Simulation summary

## podlesnoite (BaCa2(CO3)2F2)
GW (G₀W₀@r2SCAN) results
computed smallest direct gap: 8.76 eV
Z factor at the valence band edge: 0.80
Z_CBM: 0.85
computed band gap with SOC: 8.72 eV
computed lowest direct bandgap including spin-orbit interaction: 8.76 eV

## C6H8N2NiO4S (Cmcm, no. 63)
DFT-HSE06 results
computed smallest direct gap: 3.85 eV